When titanium (space group P6/mmm) ([0001] axis strained uniaxially by +1.5%) is calculated with DFT (r2SCAN), the lowest zone-center optical phonon frequency (negative if imaginary) is 145.5 cm⁻¹.